When the band of the scissor of SiH2 bonded to two Si (2 modes per cell) at the reacting site before the step H* + H* → H2(g) (with both atoms from the first of two neighbouring top atoms that aren't dimerised (SiH-H and SiH-H); each site atom also has an outer H) on Si(001)-2x1 with a chemisorbed H layer (2.4 nm² cell) is calculated with rev-vdW-DF2 (remark: not checked against measurements), the surface-normal component of the infrared intensity per cell is 24 km/mol.
When the band of the antisymmetric C-H stretch of CH3 bonded to Si (6 modes per cell) at the reacting site after the step O-H* + SiMe3Cl → O-SiMe3* + HCl on amorphous SiO2 with 4.1 OH/nm² (1.5 nm² cell) is calculated with PBEsol (remark: not checked against measurements; one small patch, and a learned potential made the glass; the product may have lower forms; rough, from few k-points), the IR band intensity per simulation cell (sum over both field directions parallel to the surface) is 17 km/mol.
We ran PBEsol on the band of the N-H stretch of weakly hydrogen-bonded NH bonded to two Si (one mode per cell) at the reacting site before the step N-MoF5* + N2H4 → N-MoF4(NHNH2)* + HF (earlier: MoF6 binds at N-H and loses F as HF; one surface proton had also moved) on β-Si3N4(0001) functionalized with NH2 at 6.0/nm² and NH at 6.0/nm² (1.5 nm² cell) (remark: not checked against measurements) and found that its surface-normal component of the infrared intensity per cell is 22 km/mol.